P-4m2 Si3Ge with 12.5% P substitution on the Ge sublattice (1.5×10²¹ cm⁻³), ordered alloy, periodic dopants in charge state q = 0, undoped lattice parameters from r2SCAN, w/o SOC
functional: TASK on r2SCAN geometries
remark: the same calculation in HSE06 missed its lab check
theoretical bandgap shift of the undoped host with the same number of added electrons and a uniform compensating background: -0.044 eV

gaseous Cu(OMe), name: methoxocopper
functional: r2SCAN-D4//ωB97X-D3(BJ)
remark: not checked against measurements
ionisation energy (vertical): 8.34 eV
ionization energy (adiabatic): 8.27 eV
vertical first electron affinity: 1.20 eV
adiabatic electron affinity Eea: 1.24 eV
vertical electron detachment energy of the anion: 1.36 eV